First-principles data

Formula & Symmetry & System & Functional & Remark & Distance from the K atom to its nearest neighbour, S (charge -1) [Å] & Displacement of the K atom from the lattice site (charge -1) [Å] \\
\hline
2H-WS2 & P63/mmc & K on W's site & r2SCAN+rVV10 & this charge state isn't settled & 2.61 & 0.27 \\